compound  symmetry  system  theory  remark  result
C54 titanium disilicide  -  vacancy-assisted diffusion of substitutional vanadium on titanium sites, path: the lowest for long-range travel along one line  RPBE  not checked against measurements  migration barrier Em 4.00 eV
titanium carbide  Fm-3m  nickel diffusion via vacancies, substitutional on the C site, paired with V_C  optB86b-vdW on r2SCAN geometries  not checked against measurements; activation energies built on it missed their lab check  migration barrier in all three dimensions 2.23 eV; energy of the highest solute–vacancy exchange transition state above the lowest-energy solute–vacancy pair 0.34 eV
alpha-Al2O3  R-3c  He migration by the interstitial mechanism, path: the lowest for long-range travel, charge 0  DFT-r2SCAN  not checked against measurements  migration barrier Em 2.34 eV; migration volume ΔVm = ∂Em/∂P 2.6 Å^3; rate of change of the diffusion barrier with equibiaxial tensile strain in the (001) plane -155 meV/%; smallest signed change in migration barrier per unit tensile strain over all orientations, uniaxial stress along [100] -93 meV/%; (∂Em/∂ε)_max over orientations, uniaxial stress along [100], tension positive -36 meV/%
anatase (titanium dioxide)  -  Si_i migration, path: the lowest for long-range travel, charge +4  DFT-HSE06  not checked against measurements  migration barrier Em 1.76 eV; migration volume ΔVm = ∂Em/∂P -2.4 Å^3; rate of change of the diffusion barrier with equibiaxial tensile strain in the (001) plane -27 meV/%; smallest signed change in migration barrier per unit tensile strain over all orientations, uniaxial stress along [100] -14 meV/%; (∂Em/∂ε)_max over orientations, uniaxial stress along [100], tension positive -7 meV/%
4H-SiC  P63mc  As migration by the vacancy mechanism, path: the lowest for long-range travel, on Si's site, paired with a vacancy of Si, charge +1  DFT-PBEsol  a change of spin could lower the barrier; not checked against measurements  migration barrier Em 6.34 eV
diffusion of the Si vacancy along the (211) twin boundary in C11b WSi2  -  -  RPBE  not checked against measurements  energy barrier to migration along [1-20] 0.88 eV; energy barrier to migration along [21-5] 0.88 eV; lowest activation energy for migration along the boundary minus that in the bulk 0.26 eV; migration barrier in the easiest direction minus the bulk's, plus the segregation energy -0.61 eV
Ti2AlC  P63/mmc  Mo_i migration  DFT-r2SCAN  not checked against measurements  migration energy in the (001) plane 0.82 eV; dissolution energy of Mo at the rate-limiting saddle point (reference: bulk molybdenum) 3.06 eV
Ni2Al3  P-3m1  Ni-Al divacancy  DFT-PBEsol  the same calculation in r2SCAN missed its lab check on diffusion in compounds; a lower path may exist  Em in the basal plane 1.40 eV; activation energy for diffusion in the basal plane (formation + migration), stoichiometric crystal at 300 °C 4.50 eV; migration energy in the basal plane, referenced to the lowest-energy metastable state on the migration path 1.10 eV; migration energy Em (∥ c) 1.45 eV; defect formation energy plus migration barrier along the c axis, stoichiometric crystal at 300 °C 4.54 eV